DFT results

| formula | case | method | activation entropy at 298 K and 1 bar (from separated reactants, singlet path) [J/(mol K)] | zero-point contribution to the activation enthalpy (from separated reactants, singlet path) [kJ/mol] |
|---|---|---|---|---|
| gas-phase reaction CoCp(CO) + SiH3OH → CoH(OSiH3)Cp(CO) | second reactant: a molecular model of a lone silanol, in its smallest model; surface modeled: silica | ωB97X-D3(BJ) | -186.8 | -1.4 |
| vapor-phase ligand metathesis of CuCl with SiH2Cl2 giving CuH and SiHCl3 | - | ωB97X-D3(BJ) | -142.0 | -0.9 |